Simulation summary

## YRhPdZn in F-43m
HSE06 hybrid DFT results
lowest zone-centre optic mode frequency (negative when imaginary): 118.6 1/cm

## ScRhCu4 intermetallic in F-43m, no. 216
DFT (PBEsol) results
cell volume per atom: 13 Å3/atom

## W3Cr in Pm-3n
rMS-RPBEl results
cell volume per atom: 15 Å3/atom

## TlCl2Br in Cm, no. 8, at 3 gigapascals
rVV10 results
cell volume per atom: 26 Å3/atom